compound & space group & case & theory & remark & diagonal element of the isotropic on-site force-constant matrix of K [eV/Å²] \\
\hline
3C-CSi & F4̄3m, no. 216 & K_C defect, in the q = +3 charge state & DFT (PBEsol) & from a small supercell, whose images affect the defect strongly & 5.6 \\